Calculated properties

Pd2La2O7 in Fd-3m (in the La2Ni2O7 lattice) was studied in HISS, where its calculated smallest direct gap equals 3.627 eV. Within GLLB-SC, Ti2YLiO6 in R3 is found to have a calculated band gap of 5.5 eV. Within SevenNet-0 (machine-learned potential), Zr6Ga2SO in Fm-3m is found to have a lowest optical phonon at the zone centre (negative if imaginary) of -76.33 cm⁻¹. Within r2SCAN, In2GeS in Pmn2_1 (pressure: 1.5 GPa) is found to have a longest distance from S to its first shell of neighbours of 2.673 Å and a change in volume of -2.933 %. HZnOF in Pmn21 was studied in r2SCAN, where its calculated smallest direct gap equals 3.441 eV. InPt4La2Si3 in P-4m2 (+1% biaxial strain parallel to (001)) was studied in r2SCAN, where its strain normal to the (001) plane equals -1.201 %. HfSrGe2O6 in F-43m (in the SrHfPb2O6 lattice) was studied in HSE06+BSE, where its refractive index at 589 nm with excitons equals 2.658. Within r²SCAN+D3(BJ), Mg2CdCl6 in C2/m is found to have a calculated band gap of 4.9 eV. Within r2SCAN, Al6Cu3Ag in P3m1 is found to have an energy of formation of -0.1 eV per atom. Ga2SbAs in Ima2 was studied in PBEsol+D3 (remark: doubtful: it includes the strain energy of another functional's geometry), where its energy of formation equals -0.1 eV per atom. 2H-NbS2 in P6_3/mmc (ε_[11-20] = -2%, uniaxial) was studied in GFN1-xTB (tight binding) (remark: doubtful: this method may have relaxed the cell to another structure than the given one), where its volume equals 16 Å³ per atom. Hg4SSeTe2 in Ama2 was studied in SOGGA11 (remark: doubtful: it includes the strain energy of another functional's geometry), where its energy relative to the I-42m order equals -3.767 meV/atom. HfFr2H6 in P-3m1 was studied in PBEsol, where its hole mass (harmonic mean over directions) equals 0.649 m_e. Within PBEsol, ScBiAg2Se4 in Amm2 is found to have a density of 6.122 g/cm³, a mean distance to the nearest neighbour of 2.590 Å, a lattice constant a of 4.209 Å, a lattice constant b of 9.485 Å, a lattice constant c of 10.67 Å and a mean distance from the Ag site to its 4 nearest neighbours of 2.632 Å. La2YbO4I in P4/mmm was studied in PBEsol, where its bulk modulus equals 56 GPa. Within PBEsol, Pt3AuSn8 in R-3 (at 3 GPa) is found to have a volume of 23 Å³ per atom. Co4NiGe2 in R-3m (+1.5% biaxial strain parallel to (0001)) was studied in HSE06, where its density of states within about 0.2 eV of the Fermi level equals 0.445 states/eV per atom, its spin polarisation near the Fermi level equals -48.78 % and its largest spin moment on one atom equals 1.632 μB. Within WC, rock-salt YSb is found to have a Poisson's ratio (Hill average) of 0.259, a longitudinal speed of sound in a polycrystal of 4.383 km/s, a transverse speed of sound in a polycrystal of 2.501 km/s and an elastic Debye temperature of 270.4 K. Cu3Au-type Cu3Pd was studied in HSE06, where its density of states within about 0.2 eV of the Fermi level equals 0.266 states/eV per atom and its mean Fermi velocity equals 9.916 10⁵ m/s. Within PBEsol, Mg2B3 in C2/m (in the Mg2C3 lattice) (remark: doubtful: a control may not isolate what it is meant to, or may not be quite as described) is found to have a density of states within about 0.2 eV of the Fermi level of 0.221 states/eV per atom. Within PBEsol, InZnKCl6 in P312 is found to have an elastic constant C33 of 17.89 GPa, an elastic constant C44 of 7.87 GPa, a Poisson's ratio (Hill average) of 0.315, a longitudinal speed of sound in a polycrystal of 3.251 km/s, a transverse speed of sound in a polycrystal of 1.691 km/s and an elastic Debye temperature of 187.1 K. Within N12, Cu2AgPS4 in I-42m is found to have a calculated band gap of 1.7 eV. Within HSE06, Ti3Au3Zn3Al2Ga in P-1 (P-1 order with 44% unlike pairs) (remark: doubtful: it includes the strain energy of another functional's geometry) is found to have an energy relative to the P-1 order with 67% unlike pairs of -1.182 meV/atom. Within HISS, Ru2MnAs in P4/mmm (120° magnetic spiral) is found to have a density of states within about 0.4 eV of the Fermi level of 0.383 states/eV per atom and a largest spin moment on one atom of 4.111 μB. Within LMBJ, Cu2MnSiSSe3 in Cm is found to have a largest spin moment on one atom of 4.226 μB. Within PBEsol, ZnPbTe2 in P4/mmm is found to have a density of 7.691 g/cm³, a mean distance to the nearest neighbour of 3.049 Å, a lattice constant a of 4.323 Å, a lattice constant c of 6.097 Å and a mean distance from the Zn site to its 6 nearest neighbours of 3.054 Å. Ti2N2O in P-3m1 was studied in PBEsol (remark: without LO-TO splitting), where its top optical phonon equals 679 cm⁻¹. Zn2K3F7 in I4/mmm was studied in GW (G₀W₀@HSE06), where its calculated band gap equals 8.9 eV. AlPtW6 in Pm-3 was studied in r2SCAN, where its density equals 17.65 g/cm³, its mean distance to the nearest neighbour equals 2.545 Å, its lattice constant a equals 4.995 Å and its mean distance from the W site to its 14 nearest neighbours equals 2.903 Å. Within HSE06@PBE, Al2Ga4P3As3 in Pm (ε_[100] = +1.2%, uniaxial) is found to have a calculated band gap of 1.8 eV. Within LDA, a sheet of VOCl is found to have a work function of 5.3 eV. BaOsFeO6 in P312 was studied in r2SCAN, where its lattice constant a equals 5.138 Å, its lattice constant c equals 5.613 Å, its density equals 6.204 g/cm³ and its mean distance to the nearest neighbour equals 1.972 Å.